Calculated properties

r2SCAN+rVV10 gives laurionite-type HPbOI (010) (8.3 Å thick layer) a calculated energy gap of 3.31 eV. hybrid DFT (HSE06) predicts that Sc$_3$CuZn$_3$Si$_2$ (10$\bar{1}$0) (P$\bar{6}$2m, #189) (5.5 Å thick layer) has a calculated energy gap of 0.00 eV. DFT-LDA predicts that Cu$_3$BiS$_4$ (P$\bar{4}$3m, #215) has a calculated energy gap of 0.00 eV. hybrid DFT (HSE06) gives Mg$_2$Pt$_4$Pd$_2$B (I4/mmm, #139) a calculated energy gap of 0.00 eV. DFT (PBEsol) predicts that CaAuAl (100) (P4/nmm, #129) (15.0 Å thick layer) has a calculated energy gap of 0.00 eV. hybrid DFT (HSE06) predicts that a film with its surfaces parallel to the (101) planes of Rh$_5$Zn (~10 Å thick ({331} of the parent cubic lattice), outermost Rh replaced by Co) has a calculated energy gap of 0.00 eV. hybrid DFT (HSE06) gives In$_2$PSb (100) (C2, #5) (10.9 Å thick layer) a calculated energy gap of 1.28 eV. hybrid DFT (HSE06) predicts that MnSn (P6/mmm, #191) has a calculated energy gap of 0.00 eV. HSEsol predicts that a film with its surfaces parallel to the (11$\bar{2}$0) planes of Ti$_2$O$_3$ (around 8 angstroms thick, outermost oxygen swapped out for sulfur) has a calculated energy gap of 0.00 eV. HISS gives HfTiCu (110) (P4/nmm, #129) (10.8 Å thick layer) a calculated energy gap of 0.00 eV. HISS gives Mg$_2$La$_3$Pt$_2$AuIn (010) (Amm2, #38) (13.2 Å thick layer) a calculated energy gap of 0.00 eV. HISS gives Pd2Au8Ag (C2/m) a calculated energy gap of 0.00 eV.